## AlN(0001), with three F for every four top Al atoms, surface F atom (bonded to Al; 0.2 Å below the adsorbate-free surface's top heavy atom; one of 3 alike) beside intact adsorbed H2O, coverage 1.00 per nm²
r2SCAN+rVV10 results
remark: the slab has an unscreened polarization field; a bond of the surface opens
r(F-Al): 1.68 Å